DFT results

| Crystal | Symmetry | Method | Remark | Result | experiment |
|---|---|---|---|---|---|
| cubic MoSi | P2_13, No. 198 | r2SCAN | - | magnetic moment 0.0 μB per atom | - |
| junction between In0.0625Al0.125Ga0.8125As and GaAs0.8125P0.1875 (substrate: GaAs(001)) | - | HSE06 + spin-orbit coupling | - | electron barrier from the first layer into the second 0.0785 eV; hole barrier from the first layer into the second 0.0219 eV; calculated first layer's gap 1.36 eV; calculated second layer's gap 1.46 eV | - |
| I4/mmm CsAuCl3(001) on Fm-3m Ar(100) | - | r²SCAN+rVV10 | - | work of separation 0.0255 J/m²; shortest distance across 4.46 Å; interface dipole -0.0733 eV | - |
| SrCaSn(001) covered by Ag(111) | - | r²SCAN+rVV10 | - | shortest distance across 2.91 Å; interface dipole 2.02 eV | - |
| Pt deposited on CdTe(110) | - | r²SCAN with HSE06 band edges | this method failed a lab check: a barrier's change between two contacts on one III–V crystal; this method failed a lab check: a barrier's change between two nitrides or other such compounds on Si or Ge | electron barrier 0.121 eV; hole barrier 1.12 eV | Pt on CdTe: Schottky barrier for electrons 0.76 eV (300 K, vacuum cleaved, C-V), Schottky barrier for holes 1.03 eV |
| Sr0.5Ca0.5SnO3/BaTiO3 on BaTiO3(001) | - | a dielectric-dependent hybrid + spin-orbit coupling | this method failed a lab check: barrier for electrons | electron barrier from the first layer into the second -0.461 eV | - |
| Ti2C(110) covered by Pd16S7(110) | - | r²SCAN+rVV10 | - | work of separation 5.29 J/m²; shortest distance across 2.42 Å; contact potential 1.30 eV | - |
| junction between Ba0.5Sr0.5TiO3 and KNbO3 (substrate: Ba0.5Sr0.5TiO3(001)) | - | a dielectric-dependent hybrid + spin-orbit coupling | this method failed a lab check: barrier for electrons | electron barrier from the first layer into the second -0.529 eV | - |
| MgO(100) covered by MgF2(100) | - | r²SCAN+rVV10 | - | work of separation 0.929 J/m²; shortest distance across 1.98 Å; interface dipole 0.443 eV | - |
| Ca3VN3(100) contacted by Pb(110) | - | r²SCAN+rVV10 with HSE06 band edges | this method failed a lab check: a barrier's change between two metals on one substrate | electron barrier 1.15 eV; hole barrier 0.762 eV | - |
| ε-GaSe(0001) covered by Al5C3N(0001) | - | r²SCAN+rVV10 with HSE06 band edges | - | valence offset (film less substrate) 0.779 eV; conduction offset (film less substrate) 1.30 eV | - |
| Pd(110) covered by CoGa(110) | - | r²SCAN+rVV10 | - | work of separation 3.75 J/m²; shortest distance across 2.58 Å; contact potential 0.120 eV | - |
| tetragonal Rb2LaNb2O7Cl | P4/mmm, No. 123 | PBE0 | - | calculated band gap 3.8 eV | - |
| YCuS2(001) covered by CaF2(111) | - | r²SCAN+rVV10 with HSE06 band edges | - | valence offset (film less substrate) -3.70 eV; conduction offset (film less substrate) 3.14 eV | - |
| Cmce Bi2TeO6(010) on I41/a SrWO4(001) | - | r²SCAN+rVV10 with HSE06 band edges | - | valence offset (film less substrate) 1.06 eV; conduction offset (film less substrate) -1.92 eV | - |
| HfH2(101) covered by Sn(100) | - | r²SCAN+rVV10 | - | work of separation 1.94 J/m²; shortest distance across 2.77 Å; contact potential 0.312 eV | - |
| Im-3m Nb(110) on P213 RuSi(110) | - | r²SCAN+rVV10 | - | shortest distance across 2.44 Å; interface dipole -0.561 eV | - |
| Rh(001)/baddeleyite-type HfO2(111) interface | - | r²SCAN+rVV10 | - | spacing 1.52 Å | - |
| Tl2PtCl6(111) covered by InSe(0001) (P6_3/mmc) | - | r²SCAN+rVV10 with HSE06 band edges | - | valence offset (film less substrate) 1.65 eV; conduction offset (film less substrate) 0.213 eV | - |
| I41/amd Sn(100) on Fm-3m Th(111) | - | r²SCAN+rVV10 | - | work of separation 2.20 J/m²; shortest distance across 3.23 Å; contact potential 0.368 eV | - |
| junction between β-Ga2O3 and β-AlIn0.25Ga0.75O3 (substrate: β-AlIn0.25Ga0.75O3(−201)) | - | a dielectric-dependent hybrid + spin-orbit coupling | this method failed a lab check: barrier for holes | hole barrier from the first layer into the second 0.0245 eV | - |
| LaAsTe(001) covered by AlP(110) | - | r²SCAN+rVV10 | - | work of separation 0.720 J/m²; shortest distance across 2.66 Å; interface dipole 0.905 eV | - |
| Si(100) covered by Ca4Al6O13(100) | - | r²SCAN+rVV10 | - | shortest distance across 1.67 Å; interface dipole -2.96 eV | - |
| Li2O(111) contacted by Au(111) | - | r²SCAN+rVV10 with HSE06 band edges | this method failed a lab check: a barrier's change between two metals on one substrate | electron barrier 5.27 eV; hole barrier 1.40 eV | - |